Computed values

Crystal; Space group; System; Theory; Remark; Specific surface energy [J/m²]
Rb2NaLaF6(100) slab; I4/m; film thickness 9.5 Å; r2SCAN; doubtful: it includes the strain energy of another functional's geometry; 0.5
Y2Al3Si2(001) slab; C2/m; film thickness 19.3 Å; WC; doubtful: it includes the strain energy of another functional's geometry; 1.4